| Formula | Symmetry | System | Method | Theoretical band gap [eV] |
|---|---|---|---|---|
| Ag<sub>3</sub>K<sub>3</sub>SbAs | R3m | P = 3 GPa | GW (G0W0 from HSE06) | 1.70 |
| K8NaLi3As4 | Imm2 | - | HSE06 hybrid DFT | 0.92 |
| Bi<sub>2</sub>Ga<sub>2</sub>S<sub>5</sub> | P-3m1 | in the Ga<sub>2</sub>Bi<sub>2</sub>Se<sub>5</sub> lattice | DFT-LDA | 0.00 |
| Sn<sub>2</sub>ZrS<sub>6</sub> | P-3m1 | - | DFT-LDA | 0.90 |